First-principles data

CHGNet 0.3.0 (machine-learned potential) gives MgCoF4 (Cmmm, No. 65) a shear modulus (Hill average) of 27.68 GPa, a Young's modulus (Hill average) of 73.14 GPa, a Poisson's ratio (Hill average) of 0.321, a longitudinal speed of sound in a polycrystal of 5.299 km/s, a transverse speed of sound in a polycrystal of 2.720 km/s and an elastic Debye temperature of 398.6 K.
GGA-PBE gives zinc-blende indium nitride (remark: doubtful) a shear modulus (Hill average) of 46.98 GPa, a Young's modulus (Hill average) of 124.8 GPa, an elastic constant C11 of 154.5 GPa, an elastic constant C12 of 104.6 GPa, an elastic constant C44 of 71.60 GPa and a Poisson's ratio (Hill average) of 0.328.
GGA-PBEsol predicts that TiWO5 (Pmn21) has a shear modulus (Hill average) of 53.63 GPa and a Young's modulus (Hill average) of 143.9 GPa.
GGA-PBE gives corundum-type indium oxide (R-3c, No. 167) a shear modulus (Hill average) of 59.29 GPa, a Young's modulus (Hill average) of 157.2 GPa, an elastic constant C11 of 257.4 GPa, an elastic constant C12 of 133.0 GPa, an elastic constant C13 of 98.89 GPa and an elastic constant C33 of 198.0 GPa. Experiment gives In2O3 (phase not stated) a Young's modulus of 160.03 GPa (film, 298 K, crystallised by plasma bombardment at -800 V bias, on glass, 30 nm indentation depth, nanoindentation).